Crystal & Space group & Case & Method & ¹⁷O quadrupole coupling constant [MHz] & Atomic spin population (Voronoi partitioning) [electrons] \\
\hline
monoclinic HfO2 & P21/c & Tc on Hf's site, charge 0, spin 3/2, about C1 symmetry, nucleus: O with 3 Hf at 2.07 to 2.13 Å, 2.71 Å from the atom with the most spin & r2SCAN on HSE06 geometries & 1.61 & 0.042 \\